According to optB88-vdW, tetragonal Al6RuTi in P4/mmm has a calculated band-gap energy of 0.00 eV. According to BLYP, orthorhombic B3N2P in Imm2 has a mean atomic volume of 8.1 A^3/atom. At the r²SCAN level, orthorhombic ordered CdSe0.25Te0.75 in Pmm2 shows a theoretical density of 5.639 g/cm^3, a mean nearest-neighbour (NN) spacing of 2.752 Å, a lattice parameter along the a axis of 4.567 Å, a b-axis lattice constant of 9.139 Å, a c-axis lattice parameter of 6.431 Å and a mean bond length between the Cd site and its 4 nearest neighbours of 2.795 Å. According to r2SCAN+rVV10, monoclinic ScAlO3 in P2_1/m has an electron effective mass m* of 2.77 m0. According to GGA-PBEsol, In3GaAs4 in P-4m2 (+0.75% biaxial strain in the (110) plane) has an E_strain of 0.648 meV/atom and an average in-plane normal stress (+ tensile, − compressive) of 0.549 GPa. According to r²SCAN, tetragonal Ru3Mo5 in P4/mmm has a mean atomic volume of 15.1 A^3/atom. According to GGA-PBEsol, BeHg2Zn2Se5 in I-4m2 (+2.4% uniaxial strain along [100], other dimensions held) has a calculated E_g^dir of 0.281 eV. According to GGA-PBEsol, cubic TlCuPtMg in F-43m has a mean atomic volume of 16.6 A^3/atom. According to r²SCAN, hexagonal Mo3N in P6_322 (constrained to the Ti3N lattice) has an electronic DOS in a window of about ±0.2 eV centered on the Fermi energy of 0.673 states/eV per atom. At the SG4 level, ZrRuAuZn in Pmmm shows an electronic DOS in a window of about ±0.2 eV centered on the Fermi energy of 0.516 states/eV per atom and an average v_F of 4.437 10⁵ m/s. At the GGA-PBEsol level, rhombohedral ordered ScTe0.5S0.5 in R3m (under biaxial strain of +2% in the (11-20) plane) (remark: without LO-TO splitting) shows an ω_max(Γ) of 340 cm^-1. According to r²SCAN, orthorhombic GaLi2 in Cmcm (remark: without LO-TO splitting) has an ω_max(Γ) of 422 cm^-1. According to r²SCAN, cubic BiSr3Br3 in Pm-3m has a theoretical density of 4.347 g/cm^3, a mean nearest-neighbour (NN) spacing of 3.239 Å, a lattice parameter along the a axis of 6.478 Å and a mean bond length between the Bi site and its 6 nearest neighbours of 3.239 Å. At the HSE level, tetragonal AlCd2CuS4 in I-4 shows a calculated band-gap energy of 2.22 eV. According to SOGGA, rhombohedral Au2MgBa in R-3m has a lowest zone-centre optic mode frequency (negative when imaginary) of 69.27 cm^-1. At the HSE level, orthorhombic GaLiSeS in I2_12_12_1 (+1.5% (001) biaxial strain, out-of-plane dimension fixed) shows a lowest zone-centre optic mode frequency (negative when imaginary) of 92.33 cm^-1.